antifluorite Na$_{2}$O by r2SCAN+rVV10 → E$_{form}$ -1.41 eV atom⁻¹ [experiment: formation enthalpy = -415.2 kJ/mol, or -1.434 eV/atom (298 K)]
actinium cobalt silicide (Ac$_{2}$CoSi) (P$\bar{6}$m2) by r2SCAN+rVV10 (remark: the magnetic order is undecided) → total magnetic moment per atom 0.00 Bohr magnetons per atom